DFT results

crystal, space group, theory, result
Hf4N3, I4/mmm, r²SCAN, formation energy -1.6 eV per atom
La₆RhGe₂S₁₄, "P1, triclinic", r²SCAN, elastic modulus c11 92.5 GPa; elastic modulus c12 44.6 GPa; elastic modulus c13 44.9 GPa; elastic modulus c22 104 GPa; elastic modulus c23 41.4 GPa; elastic modulus c33 107 GPa
Cu₃Au₂, "C2/m, monoclinic", r²SCAN, elastic modulus c46 -6.2 GPa
C₁₀H₁₃ClN₄O₅S₂, "P1̄, triclinic", r2SCAN+rVV10 shifted to the HSE06 gap, energy at which direct absorption first reaches 1 per micrometre 4.33 eV; calculated absorption onset energy minus bandgap 0.03 eV; energy at which direct absorption first reaches 10 per micrometre 4.37 eV; coefficient of direct absorption for 589 nm light 0.00 per μm; ideal solar conversion efficiency of a 0.5 micron thick PV cell without phonon-assisted absorption 0.0 %